rVV10 gives ScPd2Cu (space group P4/mmm) a heat of formation of -0.7 eV/atom.